Simulation summary

## NaCu2 (space group Fd-3m), neutral sodium vacancy (V_{Na}), cell size N_atoms = 48
r²SCAN results
density of electronic states g(E) within roughly 0.4 eV on either side of the Fermi level: 0.262 states/eV per atom

## HfTaS2Se2 (space group Pm), neutral sulfur vacancy (V_{S}) (next to 2 Hf and 1 Ta), cell size N_atoms = 24
PBE+D3(BJ) results
mean radial displacement of the defect's first coordination shell (positive outward): 0.306 angstrom
maximum host-atom displacement Δr_max: 0.423 angstrom